Calculated properties

According to DFT-r2SCAN, AgBiSn2S4 (silver bismuth tin sulfide) (space group P2/m) has an average net Bader charge per Ag atom of 0.47 e, an average net Bader charge per Bi atom of 1.27 e, an average net Bader charge per Sn atom of 1.09 e and an average net Bader charge per S atom of -0.98 e. According to r2SCAN+U, perovskite DyNiO3 (space group Pnma) has a worst-axis resistivity scaling figure of merit ρ0 × λ of 54.0 ×10⁻¹⁶ Ω m² and a spin polarisation of the current of 100 %. At the DFT-r2SCAN level, the Hf-Ti-Ga compound HfTi2Ga (space group P4/mmm) shows an abs(CQ) for Ti of 22.8 MHz, a highest-frequency Ti NQR line of 4.84 MHz, an electric field gradient Vzz at Ga of 0.68 ×10²¹ V/m², a (Vxx − Vyy)/Vzz at the Ga site of 0.00, an abs(CQ) for Ga of 2.83 MHz and a highest-frequency Ga NQR line of 1.42 MHz. At the DFT-r2SCAN level, LuRh4B4 (lutetium rhodium boride) (space group I4_1/acd) shows a worst-axis resistivity scaling figure of merit ρ0 × λ of 22.1 ×10⁻¹⁶ Ω m². At the DFT-r2SCAN level, the Mn-Ni-Ga compound Mn2Ni3Ga (space group P-3m1) shows an atomic volume of 12 Å^3/atom. According to r2SCAN+U, Cu3ZnNi4O12 (copper zinc nickel oxide) (space group Im-3) has a highest-frequency O NQR line of 2.64 MHz. According to DFT-r2SCAN, the Y-Fe-Sn compound Y2FeSn6 (space group Cmmm) has an average net Bader charge per Y atom of 1.56 e, an average net Bader charge per Fe atom of -0.09 e and an average net Bader charge per Sn atom of -0.51 e. According to r2SCAN+U, MnFeCrO4 (space group P4122) has an electron effective mass along [001] of 10 m₀. According to DFT-r2SCAN, Pd2Ag3Au4 (space group C2/m) has an ε2^inter(3 eV) of 8.5 and an ε2^inter(5 eV) of 4.7. According to DFT-r2SCAN, the Ru-Ir-Cu compound RuIr2Cu (space group P4/mmm) has a theoretical E_gap of 0.0 eV. At the DFT-r2SCAN level, Y6SbO12 (space group R-3) shows a plasma energy ħω_p of 0.70 eV, a square root of the mean-square Fermi velocity of 0.73 ×10⁵ m/s, a ρ·λ of 80.7 ×10⁻¹⁶ Ω m², an ωp,min of 0.47 eV, a maximum plasma frequency of 0.79 eV and a ρ0λ along the best axis of 64.0 ×10⁻¹⁶ Ω m². According to DFT-r2SCAN, Ta2V3C4 (tantalum vanadium carbide) (space group C2/m) has a formation energy from the elements of -0.6 eV per atom. At the DFT-r2SCAN level, the Dy-Zn-Al compound DyZnAl (space group P6_3/mmc) shows an unscreened intraband plasma energy of 4.39 eV, a minimum Drude plasma frequency over polarization directions of 3.81 eV, a first (lowest) plasmon energy of 13.83 eV, a localized surface plasmon resonance quality factor −ε1/ε2 at 633 nm of 0.30, a solar-weighted absorptance of an optically thick sample of 45 % and a T_lum (film thickness 10 nm) of 43 %. According to DFT-r2SCAN, bonattite (CuSO4·3H2O) has a formation energy from the elements of -1.1 eV per atom. Experimentally, it has a formation enthalpy of -1684.3 kJ/mol for CuSO4(H2O)3 (bonattite, 298 K). At the DFT-r2SCAN level, NiTe2Br (space group R-3m) shows a theoretical energy gap including spin-orbit interaction of 0.00 eV. According to r2SCAN+rVV10, Sr3CaI2Br6 (space group C2/m) has a Ca–Br nearest-neighbor distance of 2.87 angstrom, a Sr–Br nearest-neighbor distance of 3.03 angstrom and a Sr–I nearest-neighbor distance of 3.22 angstrom.